We ran r²SCAN+rVV10 on CsPrMnTe3 in No. 63 and found that its degree of elongation of the equilibrium particle shape is 1.132, its flatness of the equilibrium crystal shape is 1.56, its largest {hkl} Wulff area fraction is 36 %, its surface energy weighted by Wulff facet area fractions is 0.39 J/m^2, its E_f of a 5 nm nanoparticle is -1.208 eV per atom and its sphericity of the Wulff shape is 0.87. We ran r²SCAN+rVV10 on La12MgNi6 in Im-3 and found that its degree of elongation of the equilibrium particle shape is 1, its flatness of the equilibrium crystal shape is 1, its surface energy weighted by Wulff facet area fractions is 1.03 J/m^2, its E_f of a 5 nm nanoparticle is 0.010 eV per atom, its sphericity of the Wulff shape is 0.98 and its {100} Wulff area fraction is 11.7 %.